Calculated properties

When a film of P6₃/mmc BN(0001) on I-42d CuBS₂(103) is calculated with r2SCAN+rVV10, the work of separation per unit area is 0.334 J/m^2, the shortest interatomic distance across the interface is 2.39 Å and the interface dipole potential step ΔV is -0.974 eV.